DFT results

SnSSe, sheet / PBEsol (remark: doubtful) / electron affinity (EA): 5.4 eV
ordered W0.5Mo0.5Te2 (P-3m1, trigonal) / LDA / electron effective mass: 0.49 mₑ
Zr2SrPbO6 (R3m, rhombohedral), lattice fixed to that of PbCaZr2O6 / PBEsol / electron effective mass: 0.46 mₑ
TiCoPtAl (Pmmm) / PBE / enthalpy of formation: -0.7 eV per atom
TaVSi2 (Cmmm, orthorhombic) / PET-MAD-S 1.6 (machine-learned potential) / lowest q = 0 optical phonon frequency ν_opt (minus sign if imaginary): -75.12 cm^-1
AlIn2Cu3O6 (C2/m, monoclinic), uniaxial strain ∥ [001]: +3% / PET-MAD-S 1.6 (machine-learned potential) / energy difference ΔE with respect to the unstrained lattice: 3.428 meV per atom / σ (uniaxial, tension positive): 3.067 GPa
hcp Fe (P63/mmc), +1.5% biaxial strain in the (0001) plane, other dimensions held / MEAM (force field) (remark: without LO-TO splitting) / highest Γ-point phonon frequency: 243 cm^-1
SnGe8Si (Cm) / PBEsol / bulk elastic modulus: 64 GPa
GaY3N4 (P3m1, trigonal), under 4 GPa / PBE (remark: without LO-TO splitting) / highest Γ-point phonon frequency: 571 cm^-1
Mg3SSe2 (Imm2) / PBE+D3(BJ) (remark: doubtful) / direction-averaged hole mass m_h (harmonic mean): 1.050 mₑ
ordered In0.5Al0.5Sb (P-4m2, tetragonal), under 8 GPa / LDA / lowest q = 0 optical phonon frequency ν_opt (minus sign if imaginary): 12.78 cm^-1
manganese(III) chloride (R-3, rhombohedral) / r2SCAN / maximum site-projected spin moment: 3.799 μ_B